First-principles data

PBEsol at r2SCAN's lattice gives F on O's site next to Si on Hf's site in HfZrO4 (Pc) (polar orthorhombic phase, Hf and Zr in alternate (001) planes, charge -1, at a 4-fold site of O, C1 symmetry) a mean distance from Si to 2 O neighbours (for the defect's Si) of 1.794 Å and a bond length F-Hf (at the defect) of 2.124 Å.

r²SCAN gives a complex of C incorporated on the O sublattice and Si incorporated on the Hf sublattice in o-HfO₂ (Pca2₁, No. 29) (C1-symmetric defect at the 4-fold O site, q = -2) a mean distance from Si to 2 O neighbours (for the defect's Si) of 1.695 Å, a bond length C-Si (at the defect) of 1.847 Å and a net spin moment of 0 μB.